DFT results

## 4H-SiC (space group #186), Cd_Si, 4H, Si(h) site, q = -2
DFT-PBEsol results
remark: from a small supercell, whose images affect the defect strongly
cadmium–carbon distance for the 3 closest carbon neighbors: 2.13 Å
longitudinal force constant Φ_L(Cd–C) for the 3 C atoms nearest to Cd: 9.5 eV/Å²
interatomic distance r(Cd–C) to the 4th closest C atom: 2.14 Å
Cd–C stretching force constant for the 4th nearest C atom: 8.7 eV/Å²